{"formula": "SiC", "sg": "P6_3mc", "case": "He interstitial at the Si-core 90° basal Shockley partial dislocation, 4H polytype, Burgers vector 1/3⟨1-100⟩, line along ⟨11-20⟩, glide plane (0001), core structure: glide set, with the double-period reconstruction, one defect per 12.3 Å of line", "xc": "HSE06 on r²SCAN geometries", "remark": "the same calculation in r2SCAN missed its lab check in Si", "defect–dislocation interaction energy at defect charge q = 0, with attraction counted as positive [eV]": 0.57}